| Formula | Symmetry | Case | Functional | Maximum distance from K to its first-shell neighbors [Å] | Strain perpendicular to the (001) plane [%] |
|---|---|---|---|---|---|
| K2TaNbO6 | Pm, No. 6 | biaxial ε∥ = -1.5%, (001) plane | PBEsol | 2.916 | 1.677 |